Computed values

Compound & Case & Theory & Remark & Quadrupole coupling C_Q of ¹¹⁵In [MHz] & Field-gradient asymmetry η \\
\hline
low-density non-crystalline InGaZnO$_{4}$ (mass density 5.24 g/cm³) & In atom (bonded to 5 O; 3.85 Å from the defect) at an O vacancy holding one H (charge +1; as H on metal; the missing O was bonded to 1 Ga and 2 Zn; nearest metals Ga at 1.6 Å, Zn at 2.0 Å, Zn at 2.1 Å, Zn at 3.4 Å and Ga at 3.6 Å) & DFT-r2SCAN & such values missed their lab check, which had only other elements; a learned potential made the glass & 202 & 0.21 \\